PtAg₃ [Pm3̄m]; DFT-PBE; lowest ω_opt(Γ) (< 0 if imaginary): 109.4 1/cm
wurtzite AlN [P63mc]; DFT-r2SCAN; lowest ω_opt(Γ) (< 0 if imaginary): 249.5 1/cm; average electronic part of the relative permittivity: 4.200; zero-frequency electronic refractive index (directional average): 2.050; signed birefringence (n_ε − n_ω): 0.046; vs measured: electronic permittivity = 4.6, refractive index = 2.2 (wurtzite, 300 K)
Na₂MgZnAs₂ [P4̄m2], (001) biaxial strain, ε = -1%; DFT (LDA); lowest ω_opt(Γ) (< 0 if imaginary): 105.9 1/cm
Tl2InBi3 [P-3m1]; PET-OMat-S (machine-learned potential); lowest ω_opt(Γ) (< 0 if imaginary): 13.90 1/cm
TiVO4 [I-4m2], started as Imm2; SevenNet-0 (machine-learned potential); lowest ω_opt(Γ) (< 0 if imaginary): -76.31 1/cm
Ti2CSn MAX phase [P63/mmc], +0.8% biaxial strain in the (0001) plane; PET-MAD-S 1.6 (machine-learned potential); lowest ω_opt(Γ) (< 0 if imaginary): 58.75 1/cm
InAl₂P₂As [P3m1], [11̄00], [112̄0] shear strain component = +2.25%; DFT-PBE; lowest ω_opt(Γ) (< 0 if imaginary): 54.93 1/cm
HfSiC₂ [P3m1]; SevenNet-l3i5 (machine-learned potential); lowest ω_opt(Γ) (< 0 if imaginary): 24.92 1/cm
C40 chromium disilicide, -2.25% biaxial strain in (0001), no Poisson relaxation; DFT-PBEsol; lowest ω_opt(Γ) (< 0 if imaginary): 211.7 1/cm
Sn2PbSeTe2 [P3m1]; PET-OMat-S (machine-learned potential); lowest ω_opt(Γ) (< 0 if imaginary): 31.28 1/cm
Sc₂Ge₂O₅ [P3̄m1]; rev-vdW-DF2; lowest ω_opt(Γ) (< 0 if imaginary): -155.2 1/cm
W2Mo2Se7Te [P3m1]; PET-MAD-S 1.6+D3(BJ) (machine-learned potential); lowest ω_opt(Γ) (< 0 if imaginary): 10.53 1/cm